First-principles data

1. NaBH4 in P42/nmc, (001) surface, 5.8 Å film: DFT-LDA calculated energy gap 6.1 eV